formula, symmetry, functional, result
LaMnInTe3, Cmcm, r2SCAN+rVV10, electron effective mass along [001] 1.5 m_0; m_e*[100] 1.9 m_0; electron effective mass along the b axis 2.4 m_0
Y₁₁Ta₅O₂₈, #6, r2SCAN meta-GGA, electron effective mass along the b axis 6.0 m_0; m_e* at 3° from the ab-plane normal 9.8 m_0; m_e* at 3° from a 27 m_0